{"formula": "the gas-phase dissociative ionization e⁻ + TiCl3I → TiCl2I + Cl⁺ + 2 e⁻", "xc": "B2GP-PLYP-D3(BJ)//ωB97X-D3(BJ)", "remark": "not checked against measurements", "thermodynamic threshold (T = 0 K) [eV]": 16.99}
{"formula": "dissociative electron capture by gaseous HfF4(PH3) to give HfF3(PH3) + F⁻", "xc": "ωB97M-V//ωB97X-D3(BJ)", "remark": "not checked against measurements", "thermodynamic threshold (T = 0 K) [eV]": 3.67}
{"formula": "gas-phase ion-pair formation e⁻ + Mo(EtCp)(CO)(NO) → Mo(CO)(NO)⁺ + EtCp⁻ + e⁻", "xc": "ωB97M-V//ωB97X-D3(BJ)", "remark": "not checked against measurements; the double hybrid and the other functionals disagree; spin-contaminated", "thermodynamic threshold (T = 0 K) [eV]": 9.82}
{"formula": "electron-impact ion-pair formation from gas-phase SeF2 giving SeF⁺ and F⁻", "xc": "r2SCAN-D4//ωB97X-D3(BJ)", "remark": "not checked against measurements", "thermodynamic threshold (T = 0 K) [eV]": 10.02}
{"formula": "the gas-phase dissociative electron attachment e⁻ + HfO(OH)2 → HfO(OH)⁻ + OH", "xc": "B2GP-PLYP-D3(BJ)//ωB97X-D3(BJ)", "remark": "not checked against measurements", "thermodynamic threshold (T = 0 K) [eV]": 3.61}
{"formula": "gas-phase dissociative electron attachment e⁻ + MoCpBr2 → MoCpBr⁻ + Br", "xc": "PBE0-D3(BJ)//ωB97X-D3(BJ)", "remark": "not checked against measurements", "thermodynamic threshold (T = 0 K) [eV]": 2.59}
{"formula": "gas-phase dissociative electron attachment e⁻ + GeH2(NMe2)2 → GeH2(NMe2) + NMe2⁻", "xc": "B2GP-PLYP-D3(BJ)//ωB97X-D3(BJ)", "remark": "not checked against measurements", "thermodynamic threshold (T = 0 K) [eV]": 2.57}
{"formula": "appearance of Cl⁺ from gaseous WOCl4(C2H4) under electron impact (co-products: WOCl3(C2H4) + 2 e⁻)", "xc": "r2SCAN-D4//ωB97X-D3(BJ)", "remark": "not checked against measurements", "thermodynamic threshold (T = 0 K) [eV]": 15.93}